Relaxed structures from a DFT study of interstitial Pt in Al4Sb3As (P-43m)

They can include metastable forms and reference structures, such as a clean host or a free molecule. Learned potentials proposed many of the starting structures, and made any amorphous part.

A periodic cell (Al24As6PtSb18, charge +1, atomic moments summing to 0.6 μB), relaxed in r2SCAN+rVV10 with forces of up to 0.22 eV/Å left:
49
Lattice="-6.0351 -6.0351 6.0351 -6.0351 6.0351 6.0351 -6.0351 0 -12.0703" pbc="T T T"
Al -7.496 1.412 -7.5
Sb -9.103 -3.043 -6.006
As -6.054 -0.012 -6.042
Sb -9.099 2.964 -6.036
Al -4.509 1.387 -4.658
Al -10.671 -4.66 -4.594
Al -7.506 -1.441 -4.608
Al -10.747 1.445 -4.602
Sb -3.003 -0.06 -3.052
Sb -12.077 -3.045 -3.016
Sb -9.109 0.027 -3.022
Sb -12.24 2.983 -3.016
Pt -9.222 2.922 -2.86
Al -4.615 -1.477 -1.488
Al -7.411 1.493 -1.52
Al -10.666 -1.457 -1.426
Al -13.599 1.38 -1.405
Al -10.738 4.514 -1.44
Sb -9.028 -3.042 -0.068
As -12.142 -0.066 0.015
As -6.052 -0.016 -0.049
Sb -9.063 2.973 -0.005
Al -7.483 -1.471 1.404
Al -1.531 -1.446 1.411
Al -10.678 1.377 1.413
Al -4.605 1.413 1.422
Al -7.441 4.577 1.407
Al -13.508 -1.586 1.503
Sb -11.897 -3.056 2.98
Sb -6.056 -3.036 2.996
Sb -15.111 -0.1 3.03
Sb -9.049 -0.014 2.968
Sb -3.06 -0.02 3.025
Sb -12.097 2.99 2.97
Sb -6.043 2.979 2.995
Al -7.504 -4.609 4.556
Al -4.625 -1.48 4.588
Al -10.556 -1.45 4.588
Al -13.491 1.389 4.564
Al -7.513 1.433 4.556
Al -4.64 4.574 4.586
Sb -9.047 -3.056 6.039
As -12.041 -0.028 6.005
As -6.092 -0.031 6.014
Sb -9.094 2.99 5.999
As -6.084 6.005 6.021
Al -7.5 -1.48 7.488
Al -10.633 1.43 7.477
Sb -9.092 -0.042 9.052

A periodic cell (Al24As6PtSb18, charge +2), relaxed in HSE06:
49
Lattice="-6.0351 -6.0351 6.0351 -6.0351 6.0351 6.0351 -6.0351 0 -12.0703" pbc="T T T"
Al -7.505 -1.471 -10.577
Sb -9.1 -0.046 -9.001
Al -7.624 1.416 -7.398
As -6.064 0.003 -6.049
Sb -9.12 -3.037 -5.897
Sb -9.126 3.03 -5.941
Al -4.591 1.444 -4.664
Al -10.703 1.403 -4.556
Al -10.838 -4.561 -4.531
Al -7.336 -1.51 -4.543
Sb -2.98 0.038 -3.095
Sb -12.317 -3.03 -2.974
Pt -9.042 -3.005 -3.012
Sb -9.05 -0.107 -3.016
Sb -12.079 3.022 -2.951
Sb -15.125 0.04 -2.937
Al -10.761 -1.514 -1.489
Al -4.465 -1.4 -1.452
Al -7.4 1.402 -1.472
Al -13.514 1.445 -1.367
Al -10.622 4.628 -1.427
Sb -8.984 -3.035 -0.131
Sb -8.978 3.028 -0.089
As -12.038 0.001 0.014
As -5.955 0.003 -0.026
As -0.071 -0.017 0.013
Al -13.514 -1.408 1.434
Al -7.395 -1.426 1.392
Al -10.478 1.412 1.365
Al -7.443 4.584 1.413
Al -4.574 1.455 1.481
Sb -12.058 -3.017 2.956
Sb -6.033 -3.033 3.021
Sb -9.001 -0.046 2.972
Sb -15.09 0.136 3.016
Sb -11.818 3.006 2.977
Sb -6.034 3.029 3.019
Al -10.597 -1.47 4.545
Al -13.305 1.477 4.531
Al -7.505 -4.575 4.579
Al -7.492 1.456 4.559
Al -4.624 4.585 4.625
Al -4.67 -1.424 4.651
Sb -9.075 -3.026 6.032
As -12.001 -0.017 6.022
Sb -9.027 3.008 6.043
As -6.113 0.004 6.067
Al -7.602 -1.399 7.493
Al -10.6 1.46 7.494

A periodic cell (Al24As6PtSb18, charge +1, net moment 1 μB), relaxed in HSE06 with forces of up to 0.21 eV/Å left:
49
Lattice="-6.0351 -6.0351 6.0351 -6.0351 6.0351 6.0351 -6.0351 0 -12.0703" pbc="T T T"
Al -7.501 1.421 -7.501
Sb -9.024 -2.855 -6.105
Sb -9.069 2.99 -6.072
As -6.048 0.042 -6.006
Al -10.631 -4.581 -4.74
Al -13.499 -1.489 -4.604
Al -10.609 1.435 -4.597
Al -4.586 1.485 -4.573
Al -7.463 -1.406 -4.547
Sb -12.043 -3.095 -3.05
Sb -12.087 3.003 -3.051
Sb -6.037 -3.021 -3.013
Sb -15.067 -0.033 -3.036
Sb -9.048 0.026 -3.006
Sb -3.044 0.004 -3.026
Al -10.597 -1.505 -1.53
Al -4.597 -1.441 -1.45
Al -13.54 1.444 -1.489
Al -7.497 1.463 -1.424
Al -10.75 4.528 -1.386
Sb -9.059 -2.994 0.015
As -11.949 0.005 -0.002
As -6.037 0.014 -0.001
Sb -9.042 3.061 0.008
Pt -14.304 0.753 0.896
Al -13.452 -1.546 1.35
Al -1.473 -1.451 1.435
Al -7.475 -1.431 1.446
Al -4.592 1.463 1.442
Al -10.564 1.477 1.485
Al -7.474 4.606 1.474
Sb -6.064 -3.059 2.984
Sb -9.021 0.007 3.032
Sb -3.034 -0.007 3
Sb -6.035 3.017 3.018
Sb -12.074 -2.989 3.063
Sb -15.047 -0.041 3.252
Al -4.692 -1.422 4.493
Al -7.52 -4.592 4.57
Al -10.597 -1.418 4.6
Al -7.475 1.464 4.597
Al -13.428 1.485 4.697
Sb -9.057 -3.02 6.024
As -6.039 -0.004 6.04
Sb -9.057 3.025 6.021
As -6.073 6.016 5.992
As -12.021 -0.002 6.089
Al -10.572 1.452 7.494
Al -10.619 -1.445 10.606

A periodic cell (Al24As6PtSb18), relaxed in HSE06:
49
Lattice="-6.0351 -6.0351 6.0351 -6.0351 6.0351 6.0351 -6.0351 0 -12.0703" pbc="T T T"
Al -7.478 1.443 -7.504
Sb -9.048 -2.847 -6.103
As -6.03 0.036 -6.019
Sb -9.043 2.993 -6.046
Al -10.568 -4.625 -4.621
Al -7.47 -1.399 -4.567
Al -10.602 1.435 -4.599
Al -4.564 1.467 -4.577
Sb -12.053 -3.067 -3.078
Sb -12.08 3.012 -3.065
Sb -9.053 0.017 -2.992
Sb -3.027 -0.012 -3.017
Al -10.616 -1.518 -1.511
Al -4.617 -1.455 -1.461
Al -13.518 1.457 -1.505
Al -16.63 -1.429 -1.424
Al -7.489 1.47 -1.427
Al -10.717 4.515 -1.395
Sb -9.046 -2.997 0.012
As -11.939 -0.001 -0.021
As -6.035 0.015 0.006
As -0.013 0.006 -0.005
Sb -9.038 3.046 0.025
Pt -14.263 0.765 0.778
Al -1.467 -1.435 1.433
Al -13.507 -1.505 1.459
Al -7.489 -1.425 1.451
Al -10.576 1.46 1.473
Al -4.585 1.461 1.455
Al -7.462 4.601 1.469
Sb -6.072 -3.057 2.982
Sb -12.053 -3.018 3.038
Sb -9.031 0.008 3.05
Sb -3.029 -0.006 3.018
Sb -12.097 3 3.002
Sb -6.014 3.035 3.034
Sb -15.098 -0.072 3.191
Al -4.691 -1.431 4.514
Al -7.505 -4.601 4.585
Al -10.614 -1.438 4.597
Al -13.503 1.454 4.631
Al -7.477 1.483 4.597
Sb -9.056 -3.021 6.028
As -6.049 0.011 6.037
Sb -9.065 3.036 6.027
As -12.049 0.006 6.055
Al -7.479 -1.465 7.467
Al -10.595 1.445 7.478
Sb -9.046 -0.016 9.028

A periodic cell (Al24As6PtSb18, charge -1, net moment 1 μB), relaxed in HSE06:
49
Lattice="-6.0351 -6.0351 6.0351 -6.0351 6.0351 6.0351 -6.0351 0 -12.0703" pbc="T T T"
Al -7.466 1.391 -7.529
Sb -9.053 -2.896 -6.059
As -6.015 -0.001 -6.036
Sb -9.02 2.871 -6.013
Al -10.659 -4.635 -4.633
Al -7.476 -1.409 -4.575
Al -10.637 1.382 -4.581
Al -4.576 1.453 -4.595
Sb -3.029 -0.031 -3.058
Sb -12.056 -3.033 -3.034
Sb -6.039 -3.013 -3.026
Sb -9.045 -0.002 -2.977
Sb -12.048 3.033 -3.049
Al -10.62 -1.478 -1.454
Al -13.539 1.46 -1.538
Al -4.595 -1.435 -1.449
Al -7.475 1.465 -1.428
Al -10.629 4.539 -1.408
Al -16.276 -1.066 -1.066
Sb -9.04 -3.008 0.011
As -11.998 0.007 -0.004
As -6.032 0.018 0.021
As -0.144 0.034 0.013
Sb -9.011 3.029 0.047
Pt -14.647 0.414 0.426
Al -1.499 -1.472 1.438
Al -13.541 -1.541 1.461
Al -7.486 -1.434 1.459
Al -10.592 1.453 1.46
Al -4.646 1.521 1.507
Al -7.396 4.527 1.526
Sb -12.031 -3.018 3.043
Sb -6.049 -3.036 3.006
Sb -9.021 0.03 3.043
Sb -3.048 -0.002 2.98
Sb -15.099 -0.023 3.134
Sb -5.832 3.186 3.192
Al -7.553 -4.584 4.548
Al -7.414 1.534 4.53
Al -10.6 -1.424 4.599
Al -4.63 -1.419 4.552
Al -13.504 1.461 4.603
Sb -9.082 -3.034 6.028
As -12.087 -0.012 6.037
As -6.07 0.002 6.013
Sb -9.066 3.007 5.996
Al -7.473 -1.491 7.438
Al -10.646 1.457 7.431
Sb -9.025 0.024 8.914

A periodic cell (Al24As6PtSb18, charge -2), relaxed in HSE06:
49
Lattice="-6.0351 -6.0351 6.0351 -6.0351 6.0351 6.0351 -6.0351 0 -12.0703" pbc="T T T"
Al -7.47 1.374 -7.54
Sb -9.038 -2.835 -6.04
As -6.001 0.013 -6.035
Sb -9.059 2.813 -6.037
Al -10.638 -4.648 -4.644
Al -7.474 -1.361 -4.568
Al -10.659 1.36 -4.57
Al -4.577 1.463 -4.585
Sb -3.022 -0.04 -3.07
Sb -12.054 -3.035 -3.038
Sb -6.051 -3.019 -3.038
Sb -9.055 0.004 -2.954
Sb -12.071 3.016 -3.029
Al -4.596 -1.448 -1.468
Al -13.598 1.419 -1.537
Al -10.633 -1.471 -1.437
Al -7.474 1.471 -1.425
Al -10.635 4.539 -1.402
Al -16.108 -0.926 -0.926
Sb -9.037 -2.999 0.023
As -11.973 0.016 0.016
As -6.033 0.001 0.005
As -0.146 0.02 0.004
Sb -9.01 3.033 0.049
Pt -14.615 0.469 0.462
Al -13.619 -1.531 1.417
Al -7.48 -1.437 1.47
Al -10.574 1.448 1.462
Al -4.669 1.514 1.491
Al -7.38 4.499 1.527
Sb -3.049 -0.006 2.95
Sb -12.071 -3.004 3.017
Sb -6.031 -3.039 3.012
Sb -9.025 0.019 3.054
Sb -15.104 -0.012 3.183
Sb -5.807 3.178 3.186
Al -7.547 -4.599 4.543
Al -7.404 1.536 4.504
Al -10.62 -1.443 4.587
Al -4.612 -1.396 4.559
Al -13.506 1.461 4.625
Sb -9.094 -3.052 6.007
As -12.086 -0.017 6.039
As -6.087 -0.002 6.006
Sb -9.06 3.003 5.977
Al -7.479 -1.508 7.416
Al -10.641 1.454 7.412
Al -7.525 4.553 7.462
Sb -9.047 -0.013 8.863

A periodic cell (Al24As6PtSb18, charge +4), relaxed in HSE06:
49
Lattice="-6.0351 -6.0351 6.0351 -6.0351 6.0351 6.0351 -6.0351 0 -12.0703" pbc="T T T"
Sb -9.021 -0.005 -9.029
Al -7.489 1.432 -7.429
Sb -9.112 -3.049 -5.993
As -6.019 0.008 -6.048
Sb -9.05 3.026 -6.001
Al -10.75 -4.685 -4.688
Al -13.488 -1.383 -4.613
Al -7.455 -1.396 -4.647
Al -10.679 1.444 -4.63
Al -4.623 1.441 -4.59
Sb -3.045 -0.011 -3.059
Sb -12.011 -3.042 -3.02
Pt -9.058 -3.022 -3.02
Sb -6.091 -3.034 -3.015
Sb -15.059 -0.01 -2.979
Sb -9.059 -0.032 -3.014
Sb -12.074 3.03 -3.022
Al -10.656 -1.397 -1.376
Al -4.612 -1.377 -1.413
Al -13.482 1.441 -1.444
Al -7.427 1.444 -1.401
Al -10.654 4.594 -1.44
Sb -8.991 -3.057 -0.051
As -12.086 0.01 0.021
As -5.998 0.045 0.034
Sb -9.053 3.028 -0.029
Al -13.488 -1.44 1.449
Al -10.613 1.437 1.405
Al -7.416 -1.38 1.456
Al -4.552 1.474 1.489
Al -7.477 4.566 1.453
Sb -12.063 -3.006 3.027
Sb -6.034 -3.046 3.018
Sb -9.079 -0.007 2.997
Sb -15.085 0.097 3.024
Sb -6.033 3.011 3.02
Al -7.517 -4.599 4.567
Al -10.569 -1.484 4.603
Al -4.658 -1.376 4.578
Al -7.516 1.474 4.551
Al -4.583 4.567 4.582
Al -13.375 1.345 4.693
As -6.074 0.044 6.006
Sb -9.104 3.008 6
As -6.107 5.96 5.974
Sb -8.997 -3.033 6.072
As -11.984 -0.076 6.101
Al -10.58 1.442 7.51
Al -7.526 4.555 7.471

A periodic cell (Al24As6PtSb18, charge +3, net moment 1 μB), relaxed in HSE06:
49
Lattice="-6.0351 -6.0351 6.0351 -6.0351 6.0351 6.0351 -6.0351 0 -12.0703" pbc="T T T"
Sb -9.059 -0.024 -9.016
Al -7.55 1.422 -7.415
As -6.041 0.003 -6.047
Sb -9.084 3.029 -5.978
Sb -9.116 -3.043 -5.947
Al -10.786 -4.632 -4.616
Al -7.405 -1.451 -4.59
Al -10.69 1.429 -4.598
Al -4.609 1.441 -4.624
Sb -3.013 0.015 -3.074
Sb -12.157 -3.038 -3.003
Pt -9.059 -3.006 -3.014
Sb -9.053 -0.055 -3.015
Sb -15.09 0.015 -2.961
Sb -12.077 3.026 -2.99
Al -10.699 -1.451 -1.438
Al -4.541 -1.39 -1.432
Al -13.496 1.442 -1.408
Al -7.415 1.427 -1.43
Al -10.638 4.607 -1.433
Sb -8.988 -3.046 -0.087
Sb -9.019 3.029 -0.051
As -12.062 0.003 0.016
As -5.978 0.024 0.006
Al -13.501 -1.428 1.441
Al -7.407 -1.403 1.426
Al -10.551 1.423 1.388
Al -7.462 4.575 1.437
Al -1.48 -1.474 1.462
Al -4.563 1.465 1.484
Sb -12.062 -3.012 2.995
Sb -6.033 -3.037 3.019
Sb -9.041 -0.025 2.987
Sb -15.088 0.109 3.019
Sb -11.979 3.003 3.004
Sb -6.033 3.019 3.019
Al -7.509 -4.585 4.573
Al -10.582 -1.477 4.576
Al -4.661 -1.4 4.613
Al -13.35 1.405 4.618
Al -7.503 1.466 4.555
Al -4.601 4.575 4.598
As -6.091 0.025 6.035
Sb -9.066 3.008 6.021
As -6.105 5.986 6.007
Sb -9.035 -3.028 6.052
As -11.995 -0.048 6.063
Al -7.523 -1.392 7.475
Al -10.592 1.452 7.501

A periodic cell (Al24As6PtSb18, charge +2, net moment 2 μB), relaxed in HSE06:
49
Lattice="-6.0351 -6.0351 6.0351 -6.0351 6.0351 6.0351 -6.0351 0 -12.0703" pbc="T T T"
Sb -9.041 -0.005 -9.039
Al -7.493 1.426 -7.447
Sb -9.079 -3.033 -6.033
As -6.034 -0.007 -6.033
Sb -9.053 3.02 -6.023
Al -10.673 -4.631 -4.622
Al -7.477 -1.437 -4.602
Al -4.608 1.428 -4.579
Al -10.658 1.451 -4.615
Sb -12.067 -3.031 -3.017
Pt -9.053 -3.019 -3.009
Sb -15.081 -0.004 -3.002
Sb -9.051 0.012 -3.016
Sb -3.022 -0.004 -3.032
Sb -12.076 3.021 -3.018
Al -13.496 1.429 -1.453
Al -10.626 -1.437 -1.427
Al -4.587 -1.41 -1.423
Al -7.445 1.452 -1.415
Al -10.644 4.577 -1.432
Sb -9.024 -3.035 0.002
As -12.07 -0.007 0.002
As -6.01 0.025 0.021
Sb -9.051 3.021 -0.008
Al -13.494 -1.459 1.437
Al -1.469 -1.462 1.446
Al -10.609 1.426 1.418
Al -7.44 -1.411 1.455
Al -4.564 1.47 1.476
Al -7.48 4.579 1.451
Sb -12.062 -3.014 3.022
Sb -6.033 -3.029 3.02
Sb -15.087 0.009 3.019
Sb -9.06 -0.006 3.008
Sb -12.068 3.01 3.017
Sb -6.034 3.022 3.019
Al -7.498 -4.585 4.581
Al -10.595 -1.462 4.593
Al -4.627 -1.41 4.585
Al -13.463 1.408 4.624
Al -7.503 1.47 4.564
Al -4.585 4.579 4.585
As -6.059 0.025 6.019
Sb -9.072 3.016 6.024
As -6.064 6.006 6.014
Sb -9.03 -3.02 6.051
As -12.037 -0.027 6.057
Al -7.477 -1.411 7.465
Al -10.604 1.451 7.493

A periodic cell (Al24As6PtSb18, charge +2), relaxed in DD-RSH-CAM:
49
Lattice="-6.0351 -6.0351 6.0351 -6.0351 6.0351 6.0351 -6.0351 0 -12.0703" pbc="T T T"
Al -7.504 -1.471 -10.577
Sb -9.099 -0.046 -9.002
Al -7.622 1.415 -7.396
As -6.062 0.005 -6.05
Sb -9.121 -3.037 -5.898
Sb -9.126 3.03 -5.941
Al -4.591 1.446 -4.666
Al -10.703 1.403 -4.555
Al -10.837 -4.565 -4.534
Al -7.338 -1.506 -4.547
Sb -2.981 0.038 -3.096
Sb -12.313 -3.029 -2.973
Pt -9.042 -3.004 -3.012
Sb -9.05 -0.105 -3.016
Sb -12.079 3.022 -2.951
Sb -15.124 0.04 -2.936
Al -10.759 -1.51 -1.485
Al -4.467 -1.399 -1.452
Al -7.401 1.401 -1.473
Al -13.514 1.447 -1.365
Al -10.621 4.629 -1.429
Sb -8.983 -3.035 -0.13
Sb -8.978 3.028 -0.089
As -12.04 0.002 0.016
As -5.956 0.004 -0.026
As -0.073 -0.018 0.011
Al -13.515 -1.407 1.435
Al -7.395 -1.427 1.391
Al -10.48 1.412 1.363
Al -7.443 4.584 1.412
Al -4.575 1.454 1.48
Sb -12.058 -3.017 2.956
Sb -6.033 -3.033 3.021
Sb -9.002 -0.046 2.972
Sb -15.09 0.134 3.016
Sb -11.822 3.006 2.976
Sb -6.034 3.029 3.019
Al -10.598 -1.471 4.546
Al -13.306 1.472 4.534
Al -7.504 -4.576 4.578
Al -7.491 1.455 4.559
Al -4.624 4.585 4.625
Al -4.669 -1.425 4.652
Sb -9.074 -3.026 6.032
As -11.999 -0.018 6.023
Sb -9.029 3.008 6.043
As -6.112 0.005 6.067
Al -7.599 -1.398 7.493
Al -10.6 1.459 7.494

A periodic cell (Al24As6PtSb18, charge +1, net moment 1 μB), relaxed in DD-RSH-CAM with forces of up to 0.20 eV/Å left:
49
Lattice="-6.0351 -6.0351 6.0351 -6.0351 6.0351 6.0351 -6.0351 0 -12.0703" pbc="T T T"
Al -7.501 1.421 -7.498
Sb -9.027 -2.858 -6.108
Sb -9.069 2.994 -6.07
As -12.075 -0.004 -6.028
As -6.05 0.042 -6.004
Al -10.629 -4.583 -4.734
Al -13.497 -1.489 -4.603
Al -10.608 1.435 -4.598
Al -4.587 1.484 -4.574
Al -7.466 -1.408 -4.549
Sb -12.084 3.004 -3.053
Sb -12.044 -3.095 -3.047
Sb -15.065 -0.033 -3.034
Sb -9.047 0.026 -3.007
Sb -3.044 0.004 -3.026
Al -10.596 -1.502 -1.528
Al -4.599 -1.442 -1.451
Al -13.536 1.446 -1.489
Al -7.497 1.463 -1.422
Al -10.751 4.532 -1.386
Sb -9.057 -2.995 0.013
As -11.951 0.004 -0.004
As -6.037 0.014 -0.001
Sb -9.043 3.062 0.007
Pt -14.307 0.753 0.892
Al -13.452 -1.541 1.354
Al -7.474 -1.431 1.445
Al -1.471 -1.45 1.434
Al -4.591 1.462 1.441
Al -10.565 1.474 1.481
Al -7.474 4.607 1.473
Sb -6.064 -3.06 2.985
Sb -9.021 0.007 3.031
Sb -3.032 -0.006 3
Sb -12.073 3.012 3.02
Sb -6.036 3.016 3.017
Sb -12.073 -2.99 3.064
Sb -15.049 -0.045 3.248
Al -4.692 -1.42 4.494
Al -7.519 -4.593 4.572
Al -10.598 -1.416 4.601
Al -7.474 1.463 4.599
Al -13.43 1.479 4.694
Sb -9.056 -3.019 6.023
Sb -9.057 3.027 6.021
As -6.069 6.017 5.994
As -12.021 -0.001 6.09
Al -10.571 1.451 7.494
Al -10.621 -1.445 10.605

A periodic cell (Al24As6PtSb18), relaxed in DD-RSH-CAM:
49
Lattice="-6.0351 -6.0351 6.0351 -6.0351 6.0351 6.0351 -6.0351 0 -12.0703" pbc="T T T"
Al -7.479 1.441 -7.501
Sb -9.051 -2.854 -6.1
As -6.032 0.03 -6.019
Sb -9.041 2.998 -6.045
Al -10.581 -4.618 -4.613
Al -7.473 -1.403 -4.57
Al -10.603 1.436 -4.6
Al -4.565 1.463 -4.58
Sb -12.055 -3.057 -3.063
Sb -12.073 3.016 -3.059
Sb -9.051 0.016 -2.998
Sb -3.026 -0.009 -3.016
Al -10.61 -1.508 -1.504
Al -4.61 -1.452 -1.456
Al -13.515 1.463 -1.507
Al -16.636 -1.434 -1.432
Al -7.489 1.466 -1.43
Al -10.706 4.523 -1.397
Sb -9.045 -3.001 0.01
As -11.948 -0.001 -0.022
As -6.037 0.012 0.006
As -0.01 0.004 -0.007
Sb -9.04 3.038 0.026
Pt -14.287 0.746 0.759
Al -7.49 -1.429 1.449
Al -1.463 -1.436 1.435
Al -4.585 1.462 1.45
Al -13.507 -1.505 1.469
Al -10.579 1.456 1.471
Al -7.466 4.601 1.464
Sb -12.048 -3.022 3.039
Sb -6.066 -3.047 2.988
Sb -9.032 0.008 3.046
Sb -3.029 -0.002 3.013
Sb -12.091 3.006 3.008
Sb -6.021 3.03 3.029
Sb -15.098 -0.065 3.186
Al -4.679 -1.426 4.519
Al -7.5 -4.598 4.585
Al -10.612 -1.437 4.597
Al -13.502 1.451 4.629
Al -7.48 1.477 4.596
Sb -9.052 -3.02 6.027
As -6.048 0.01 6.036
Sb -9.064 3.033 6.03
As -12.048 0.005 6.055
Al -7.478 -1.463 7.47
Al -10.6 1.446 7.481
Sb -9.045 -0.012 9.032

A periodic cell (Al24As6PtSb18, charge -1, net moment 1 μB), relaxed in DD-RSH-CAM with forces of up to 0.12 eV/Å left:
49
Lattice="-6.0351 -6.0351 6.0351 -6.0351 6.0351 6.0351 -6.0351 0 -12.0703" pbc="T T T"
Al -7.465 1.391 -7.529
Sb -9.056 -2.899 -6.06
As -6.016 0 -6.036
Sb -9.02 2.874 -6.012
Al -10.657 -4.633 -4.631
Al -7.477 -1.41 -4.577
Al -10.638 1.381 -4.581
Al -4.576 1.451 -4.595
Sb -3.028 -0.033 -3.058
Sb -12.055 -3.031 -3.033
Sb -6.039 -3.013 -3.027
Sb -9.044 -0.001 -2.978
Sb -12.047 3.034 -3.048
Al -10.619 -1.476 -1.453
Al -13.537 1.461 -1.535
Al -4.596 -1.435 -1.448
Al -7.474 1.465 -1.427
Al -10.628 4.54 -1.404
Al -16.282 -1.071 -1.07
Sb -9.039 -3.009 0.011
As -12.002 0.004 -0.006
As -6.032 0.018 0.021
As -0.14 0.036 0.015
Sb -9.01 3.028 0.049
Pt -14.654 0.408 0.421
Al -1.496 -1.472 1.438
Al -13.539 -1.537 1.463
Al -7.486 -1.434 1.459
Al -10.594 1.45 1.458
Al -4.649 1.521 1.506
Al -7.394 4.526 1.525
Sb -12.03 -3.019 3.044
Sb -6.048 -3.035 3.007
Sb -9.021 0.031 3.043
Sb -3.048 -0.001 2.979
Sb -15.101 -0.025 3.13
Sb -5.828 3.188 3.195
Al -7.552 -4.584 4.548
Al -7.413 1.535 4.529
Al -10.6 -1.424 4.6
Al -4.63 -1.415 4.553
Al -13.504 1.459 4.601
Sb -9.082 -3.035 6.029
As -12.088 -0.012 6.037
As -6.071 0.003 6.013
Sb -9.064 3.007 5.996
Al -7.472 -1.49 7.438
Al -10.648 1.457 7.43
Sb -9.025 0.025 8.917

A periodic cell (Al24As6PtSb18, charge -2), relaxed in DD-RSH-CAM:
49
Lattice="-6.0351 -6.0351 6.0351 -6.0351 6.0351 6.0351 -6.0351 0 -12.0703" pbc="T T T"
Al -7.469 1.373 -7.541
Sb -9.043 -2.838 -6.044
As -6.003 0.013 -6.035
Sb -9.059 2.815 -6.038
Al -10.637 -4.646 -4.643
Al -7.476 -1.362 -4.571
Al -10.661 1.359 -4.569
Al -4.577 1.462 -4.584
Sb -3.02 -0.043 -3.071
Sb -12.053 -3.034 -3.037
Sb -6.05 -3.019 -3.04
Sb -9.054 0.004 -2.956
Sb -12.071 3.017 -3.028
Al -4.597 -1.448 -1.467
Al -13.597 1.42 -1.534
Al -10.631 -1.471 -1.437
Al -7.473 1.47 -1.424
Al -10.637 4.538 -1.397
Al -16.11 -0.927 -0.926
Sb -9.036 -3.002 0.023
As -11.978 0.012 0.012
As -6.033 0.001 0.007
As -0.143 0.022 0.004
Sb -9.009 3.032 0.051
Pt -14.618 0.468 0.46
Al -13.618 -1.527 1.417
Al -7.48 -1.437 1.47
Al -10.577 1.445 1.458
Al -4.673 1.516 1.492
Al -7.376 4.496 1.528
Sb -3.049 -0.004 2.947
Sb -12.071 -3.004 3.017
Sb -6.03 -3.037 3.013
Sb -9.026 0.02 3.054
Sb -15.108 -0.015 3.18
Sb -5.797 3.186 3.195
Al -7.547 -4.599 4.542
Al -7.401 1.538 4.501
Al -10.621 -1.443 4.588
Al -4.614 -1.39 4.559
Al -13.505 1.459 4.622
Sb -9.095 -3.053 6.009
As -12.088 -0.018 6.039
As -6.089 0.001 6.007
Sb -9.058 3.002 5.976
Al -7.477 -1.509 7.416
Al -10.644 1.455 7.411
Al -7.523 4.553 7.462
Sb -9.048 -0.013 8.866

A periodic cell (Al24As6PtSb18, charge +4), relaxed in DD-RSH-CAM:
49
Lattice="-6.0351 -6.0351 6.0351 -6.0351 6.0351 6.0351 -6.0351 0 -12.0703" pbc="T T T"
Sb -9.02 -0.005 -9.028
Al -7.487 1.434 -7.429
Sb -9.112 -3.049 -5.995
As -6.018 0.009 -6.049
Sb -9.051 3.025 -6.001
Al -10.752 -4.685 -4.689
Al -13.485 -1.383 -4.612
Al -7.453 -1.395 -4.648
Al -10.678 1.442 -4.628
Al -4.623 1.443 -4.592
Sb -3.046 -0.012 -3.059
Sb -12.014 -3.043 -3.02
Pt -9.058 -3.022 -3.02
Sb -6.088 -3.034 -3.015
Sb -15.058 -0.011 -2.978
Sb -9.059 -0.031 -3.014
Sb -12.073 3.03 -3.022
Al -10.658 -1.396 -1.375
Al -4.615 -1.376 -1.414
Al -13.483 1.442 -1.442
Al -7.428 1.442 -1.403
Al -10.653 4.597 -1.441
Sb -8.992 -3.057 -0.049
As -12.088 0.011 0.023
As -6 0.045 0.034
Sb -9.053 3.028 -0.03
Al -10.615 1.439 1.405
Al -13.489 -1.438 1.451
Al -7.418 -1.382 1.455
Al -4.553 1.472 1.487
Al -7.475 4.569 1.451
Sb -12.063 -3.006 3.026
Sb -6.034 -3.046 3.018
Sb -9.079 -0.006 2.996
Sb -15.085 0.098 3.024
Sb -6.034 3.01 3.02
Al -7.516 -4.601 4.566
Al -10.569 -1.484 4.603
Al -4.656 -1.377 4.58
Al -7.515 1.472 4.554
Al -4.584 4.569 4.585
Al -13.372 1.345 4.694
As -6.072 0.044 6.006
Sb -9.106 3.007 5.999
As -6.109 5.959 5.973
Sb -8.995 -3.034 6.073
As -11.981 -0.076 6.101
Al -10.581 1.44 7.51
Al -7.525 4.555 7.47

A periodic cell (Al24As6PtSb18, charge +3, net moment 1 μB), relaxed in DD-RSH-CAM:
49
Lattice="-6.0351 -6.0351 6.0351 -6.0351 6.0351 6.0351 -6.0351 0 -12.0703" pbc="T T T"
Sb -9.058 -0.023 -9.016
Al -7.548 1.423 -7.414
As -6.039 0.003 -6.048
Sb -9.084 3.028 -5.978
Sb -9.116 -3.044 -5.948
Al -10.786 -4.634 -4.617
Al -7.405 -1.448 -4.592
Al -10.689 1.428 -4.597
Al -4.609 1.443 -4.626
Sb -3.014 0.014 -3.074
Sb -12.157 -3.038 -3.002
Pt -9.059 -3.005 -3.013
Sb -9.053 -0.053 -3.015
Sb -15.09 0.015 -2.961
Sb -12.076 3.026 -2.99
Al -10.699 -1.449 -1.436
Al -4.544 -1.389 -1.433
Al -13.496 1.443 -1.406
Al -7.416 1.427 -1.431
Al -10.637 4.609 -1.434
Sb -8.988 -3.047 -0.085
Sb -9.02 3.029 -0.051
As -12.064 0.003 0.017
As -5.979 0.024 0.006
Al -13.502 -1.426 1.442
Al -7.408 -1.404 1.424
Al -10.553 1.423 1.387
Al -7.461 4.576 1.435
Al -1.479 -1.474 1.462
Al -4.565 1.463 1.483
Sb -12.062 -3.012 2.995
Sb -6.033 -3.037 3.019
Sb -9.042 -0.025 2.987
Sb -15.088 0.107 3.019
Sb -11.979 3.003 3.003
Sb -6.033 3.018 3.019
Al -7.508 -4.587 4.573
Al -10.583 -1.477 4.577
Al -4.66 -1.401 4.614
Al -13.349 1.403 4.619
Al -7.502 1.464 4.557
Al -4.602 4.576 4.6
As -6.089 0.025 6.035
Sb -9.068 3.008 6.021
As -6.107 5.985 6.006
Sb -9.033 -3.029 6.053
As -11.993 -0.049 6.064
Al -7.52 -1.391 7.476
Al -10.593 1.45 7.501
